Al(CH3)F adsorbed on Al/Ni-terminated NiAl(110) was studied in rev-vdW-DF2 (remark: this method missed its lab check), where its formation energy (against Al(s), CH4(g), HF(g) and H2(g)) equals -2.09 eV.
an N dangling bond (backed by two Si) near the interface of Si3N4 on the polar faces of Al0.25Ga0.75N (5.5 Å into the amorphous Si3N4 from interface 1, the metal face, (0001), of Al0.25Ga0.75N against Si3N4, total charge 0, reaction: N• + H2 → N-H + H) was studied in r2SCAN + harmonic transition-state theory (remark: one path at one site in one model; the released atom ends up bonded, not free; only H's modes are counted; no tunnelling; not checked against measurements), where its kinetic isotope effect on the reverse rate, hydrogen over deuterium (at 125 °C) equals 1.8 and its kinetic isotope effect on the reverse rate, hydrogen over deuterium (at 400 °C) equals 1.5.
Within RPBE, a lone Pd ad-atom on Ni(111) is found to have a distance to the nearest Ni atom (at the easiest hop's saddle) of 2.43 Å, a height above the clean surface's outermost atom (at the easiest hop's saddle) of 1.99 Å, a Bader charge (at the easiest hop's saddle) of -0.14 e and a magnitude of its Hirshfeld spin moment (at the easiest hop's saddle) of 0.21 μB.
Within HSE06 on r2SCAN geometries, a Zn atom (bonded to 4 O and 1 H; to 4 O without the defect; 2.13 Å from the defect) at interstitial H (charge -1; as H on metal; nearest metals Zn at 1.6 Å, In at 2.1 Å, Zn at 2.1 Å, Ga at 3.0 Å and In at 3.2 Å) in InGaZnO₄ (amorphous, low density, 4.75 g/cm³) (remark: such values missed their lab check; a learned potential made the glass; usually not the lowest form at this charge) is found to have a quadrupole coupling C_Q of ⁶⁷Zn of 42.1 MHz.
The Zn–Pt complex (ZnSi–PtSi) in diamond cubic Si (overall spin moment 0 μB when the defect charge is 0, 1 μB when it is -1) was studied in DFT-r2SCAN (remark: such values missed their lab check), where its emission width at 0 K (hole capture at charge -1) equals 0.08 eV.
Within rev-vdW-DF2, substitutional Hf at the Al site 5.5 Å below the Al-terminated γ-TiAl(110) surface (indices in the basis of the four-atom cell's lattice vectors) (remark: this method missed its lab check on pure metals) is found to have a substitution energy (Hf taken from solid Hf, Al returned to solid Al) of 1.37 eV.
Mg-Ta co-doped wurtzite GaN with 25% Mg and 12.5% Ta on the cation sites (0 GPa, Ga₃₀Mg₁₂Ta₆N₄₈ quasirandom supercell, single configuration) was studied in r2SCAN+rVV10 (remark: not checked against measurements), where its lattice constant a equals 3.259 Å and its lattice constant c equals 5.217 Å.
An O atom (bonded to C, and to 2 Mo of the surface) of intact adsorbed EtCOOH on Mo(110) slab with a p(2×1) array of O adatoms in threefold-coordinated hollows (½ monolayer) (at a coverage of 0.89/nm²) was studied in r2SCAN+rVV10, where its bond length O-C equals 1.26 Å, its shortest bond length O-Mo (to the surface) equals 2.18 Å, its longest bond length O-Mo (to the surface) equals 2.31 Å and its height above the adsorbate-free surface's top heavy atom equals 0.7 Å.
Within ωB97M-V//r2SCAN+rVV10, the reaction O-SiCl3* + H2O → O-SiCl2(OH)* + HCl (co-reactant's ligand exchange; following O-H* + SiCl4 → O-SiCl3* + HCl; the grafted Si is bonded to one O of the surface) on amorphous SiO2 with 4.1 OH per nm² (1.45 nm² cell) (remark: r2SCAN+rVV10 missed its lab check on barriers; a higher saddle may lie on the way; one patch of a glass that a learned potential made) is found to have an activation barrier (from the adsorbed state) of 0.87 eV, a transition-state energy (relative to the separated reactants) of 0.35 eV and a reverse barrier (from the adsorbed products) of 0.81 eV.
Within rev-vdW-DF2//r2SCAN+rVV10, the reaction HfCl4 → HfCl3* + Cl* at a full inhibitor layer of aniline (bound by aniline → C6H6N* + H*; 4.5 per nm²), less one molecule per cell, on clean C54-TiSi₂(001) surface (in-plane cell area 1.57 nm²) (remark: not checked against measurements; from a constrained structure, not a true saddle; the inhibitors move aside, over an unknown barrier; the slab has a lower form; the top may be a constrained point on the way into the layer) is found to have a transition-state energy (relative to the separated reactants) of 0.05 eV and a shift of the transition-state energy by the inhibitor (inhibited less uninhibited surface, each at its best site) of 3.27 eV.
The reaction C6H5S* + H2 → PhSH + H* at a full inhibitor layer of benzenethiol (bound by PhSH + OH* → C6H5S* + H2O; 2.7 per nm²) on amorphous Al₂O₃ with 7.2 OH per 100 Å² of surface (in-plane cell area 1.11 nm²) was studied in ωB97M-V//r2SCAN+rVV10 (remark: r2SCAN+rVV10 missed its lab check on layers' densities and losses; a higher saddle may lie on the way; one patch of a glass that a learned potential made; the reference surface relaxed to a lower form; the slab has a lower form), where its transition-state energy (relative to the separated reactants) equals 1.39 eV.
Within r2SCAN molecular dynamics, the recoil ejection of Cl from the surface of Cu(100), with half a layer of Cl in fourfold hollows (c(2×2)) (kick along the outward normal to the Cl atom, which has 4 Cl-Cu bonds to the surface and is outermost, 1.01 nm² cell at 0 K, one trajectory after a recoil of 3.755 eV) (remark: the fragment may still share charge with the slab where its flight was stopped) is found to have a rise of the Cl (at 13.28 fs) of 0.58 Å, a rise of the Cl (at 24.74 fs) of 1.03 Å, a rise of the Cl (at 40.91 fs) of 1.56 Å, a rise of the Cl (at 60.56 fs) of 2.09 Å, a rise of the Cl (at 79.95 fs) of 2.53 Å and a rise of the Cl (at 106.24 fs) of 3.06 Å.
Cu interstitial in a-Si₃N₄ (total charge +1, sample mean over the set of cells) was studied in PBEsol on r2SCAN geometries (remark: not checked against measurements; a learned potential made the glass; the guest binds to a flaw of the glass in some cells), where its barrier to migrate 10 Å from its lowest site equals 2.34 eV.
CH3C(CH2)N adsorbed on Co(0001) was studied in r2SCAN+rVV10//rev-vdW-DF2 (remark: the same calculation in rev-vdW-DF2 missed its lab check), where its formation energy (against CH4(g), NH3(g) and H2(g)) equals 2.42 eV.
Within rev-vdW-DF2, Rh(CH3)F5 adsorbed on Rh(111) (remark: some starts fell apart, so it may be short-lived) is found to have a shortest bond from adsorbate F to surface Rh of 1.99 Å, a Rh-C bond length within the adsorbate of 2.02 Å and a longest Rh-F bond length within the adsorbate of 2.27 Å.
An O atom (neighbours Zn at 2.04 Å (which has 5 O), Zn at 2.05 Å (5 O), In at 2.12 Å (3 O), In at 2.20 Å (6 O); 2.85 Å from the defect) at an O vacancy holding one H (charge 0; as H on metal; the missing O was bonded to 3 In; nearest metals In at 2.0 Å, In at 2.2 Å, In at 2.4 Å, Zn at 3.4 Å and Zn at 3.5 Å) in amorphous 3:1:2 indium-gallium-zinc oxide was studied in DFT-r2SCAN (remark: a learned potential made the glass; it may ionize in a larger cell; this form is never the stable one in HSE06), where its net s spin on the atom (in its PAW sphere) equals 0.005 electrons and its net p spin on the atom (in its PAW sphere) equals 0.042 electrons.